Intact adsorbed XeF2 on clean monoclinic HfO2(-111) surface (coverage 0.76 per nm²) was studied in r2SCAN on r2SCAN+rVV10 geometries (remark: at best metastable, as a reacted form is lower), where its adsorbate-induced vacuum level shift relative to the adsorbate-free surface equals -0.41 eV.